DFT results

formula  system  theory  remark  result
V_O in a-In-Ga-Zn-O (In:Ga:Zn = 3:2:1)  2 In, 1 Ga and 1 Zn in the first coordination shell of the O site, averaged over 4 sites  DFT-HSE06  a learned potential made the glass; not checked against measurements; the RPA puts such levels lower in energy; some of its traps are shallow in r2SCAN, and may ionise in a larger cell  +2/0 defect level depth below the conduction band edge (positive = below EC), after any hop to a lower-energy site in each charge state -0.67 eV; +2/0 thermodynamic charge-state transition level below the conduction band minimum, one site for both charges -0.27 eV
substitutional N at the O site in a-InGaZnO with In:Ga:Zn = 10:1:1  O site, first-shell In at 2.15, 2.15, 2.21 and 2.21 Å in the undefected cell  DFT-HSE06  a learned potential made the glass; not checked against measurements, and a related check on crystals missed; the RPA puts such levels lower in energy; one site in one model  (+1/-1) level's depth below the conduction band minimum 0.99 eV
V_O in a-In-Ga-Zn-O (In:Ga:Zn = 5:1:6)  model 1 (162 atoms/cell)  HISS  a learned potential made the glass; not checked against measurements  trap depth below EC of the (+2/0) level, with the energetically preferred site taken for each charge -0.31 eV
N dopant at the O site of amorphous Ga-Zn-O with cation ratio Ga:Zn = 1:5  O site, first-shell Zn at 1.90, 1.95, 1.99 and 2.06 Å in the undefected cell  HISS  a learned potential made the glass; not checked against measurements, and a related check on crystals missed; a single hole may be bound too weakly; one site in one model  (+1/0) level's depth below the conduction band minimum 2.01 eV; (0/-1) level's depth below the conduction band minimum 1.33 eV; (+1/0) level relative to the valence band maximum 1.39 eV; (0/-1) level relative to the valence band maximum 2.07 eV